Calculated properties

WC predicts that triclinic Pd2AsP3 in P1, no. 1 (remark: doubtful: it includes the strain energy of another functional's geometry) has an energy of mixing from PdAs2 and PdP2 in the C2/c structure of 16.33 meV/atom.